First-principles data

Formula  Space group  Theory  Theoretical bandgap energy [eV]
ZrCuP  I4/mmm  r2SCAN meta-GGA  0.00
Sn₃S₄  C2/m  GW (G0W0@r2SCAN)  0.81